transition-state theory on PBEsol with r²SCAN+rVV10's prefactor run on isolated Pt adatom at a close-packed step edge of Al(100) (remark: the same calculation in r2SCAN+rVV10 missed its lab check on barriers; the prefactor is assumed, and may be tenfold off) finished: hop frequency per pathway along the bottom of the step at 25 °C = 0.22 s⁻¹, hop frequency per pathway along the bottom of the step at 100 °C = 99 s⁻¹, hop frequency per pathway along the bottom of the step at 250 °C = 100000 s⁻¹, hop frequency per pathway along the bottom of the step at 400 °C = 4.8e+06 s⁻¹
transition-state theory on r²SCAN+rVV10 run on single palladium adatom at an A-type step, with its square microfacet, on Re(0001) (remark: this method missed its lab check on barriers) finished: hop frequency per pathway along the bottom of the step at 25 °C = 0.13 s⁻¹, hop frequency per pathway along the bottom of the step at 100 °C = 65 s⁻¹, hop frequency per pathway along the bottom of the step at 250 °C = 81000 s⁻¹, hop frequency per pathway along the bottom of the step at 400 °C = 4.2e+06 s⁻¹